Calculated properties

Within DFT (r2SCAN), Li3PrSb2 (P-3m1) is found to have a density of 4.94 g/cm3, a signed distance to the hull of all other phases (positive above) of -22 meV atom⁻¹ and a density of states at the Fermi energy of 0.01 per eV per atom.